Simulation summary

Ag_6 adsorbed on F-covered α-cristobalite SiO2(101) (4.9 F/nm²), lowest form found, unreacted with the surface by HSE06+D3(BJ)//r2SCAN+rVV10 (remark: the same calculation in r2SCAN+rVV10 missed its lab check) -> average adatom–adatom binding energy per atom of the cluster, isolated-adatom reference (positive = attractive) 1.27 eV, per-atom atomisation energy of the adsorbed cluster into gas-phase atoms, leaving the clean slab 1.52 eV, E_4 + E_2 − EN (adsorbed clusters, N the total number of atoms) 2.05 eV
In_6 cluster on monolayer MoS2, lowest form found, unreacted with the surface by r2SCAN+rVV10 (remark: this method missed its lab check; a larger cell may hold a lower, longer shape) -> average adatom–adatom binding energy per atom of the cluster, isolated-adatom reference (positive = attractive) 0.54 eV, per-atom atomisation energy of the adsorbed cluster into gas-phase atoms, leaving the clean slab 1.88 eV, E_4 + E_2 − EN (adsorbed clusters, N the total number of atoms) 1.25 eV, E_3 + E_3 − EN (adsorbed clusters, N the total number of atoms) 1.80 eV